[rev-vdW-DF2] N diffusing outward at the Ir(111) surface, 3 N adatoms per cell (5.2 nm⁻²), the most weakly bound one resurfacing from its preferred site at most 2.15 Å deep to its preferred surface site while the rest remain adsorbed (remark: not checked against measurements): overall barrier (without zero-point energy) = 0.54 eV, zero-point correction to the barrier = -0.03 eV, rate prefactor (300 °C) = 8.9e+12 s⁻¹
[RPBE//r2SCAN+rVV10] Mo(110) with 5.4 Cl per nm² on its terrace, etch step *MoCl4 + *Cl → MoCl5(g) (the Mo is an adatom, and takes Cl from the terrace), 1.12 nm² cell (remark: not checked against measurements; the open-shell product is less sure): overall barrier (largest rise from any state to a later one, desorption included) = 3.10 eV